revPBE+D3 predicts that CuSO4 (No. 62) has an electronic permittivity of 7.06.

revPBE predicts that alpha-Li3BO3 has an electronic permittivity of 2.59.

r2SCAN predicts that monoclinic double perovskite NbInSr2O6 has an electronic permittivity of 4.31.

PBE0 predicts that cubic perovskite TiSrO3 has an electronic permittivity of 5.03. In experiments on it, the electronic permittivity is 6.2 (square of refractive index).

r2SCAN+D3 predicts that ZrSiO4 (I41/amd) has an electronic permittivity of 3.87. When it is measured, the electronic permittivity is 3.84 (zircon, at optical frequencies, approximate).

r2SCAN+D3 gives ScF3 (Pm-3m) an electronic permittivity of 2.12.

HSEsol gives spinel Fe2MnO4 an electronic permittivity of 5.52.

PBE+D3 gives VYO4 (No. 141) an electronic permittivity of 4.24.

r2SCAN gives B3 AlAs an electronic permittivity of 8.21. Experimentally, it has an electronic permittivity of 8.16 (zincblende).

revPBE+D3 gives KTiO5As (No. 33) an electronic permittivity of 3.80.

PBE0 gives CdCl2-type CoCl2 an electronic permittivity of 2.95.

r2SCAN+rVV10 with independent particles and HSE06's gap predicts that chalcopyrite InAgTe2 (cell and ions relaxed in r2SCAN+rVV10) has an electronic permittivity of 9.04. Experimentally, it has an electronic permittivity of 6.48 (300 K, E perpendicular to [111]).

HSE06 gives Bi2Mo3O12 (P21/c) an electronic permittivity of 4.40.

HSE06+D3 gives CuN3 (No. 88) an electronic permittivity of 4.05.

PBE0 gives ZnEu2BaO5 (No. 62) an electronic permittivity of 4.16.

r2SCAN gives barite-type KClO4 (cell and ions relaxed in r2SCAN+rVV10) an electronic permittivity of 2.25.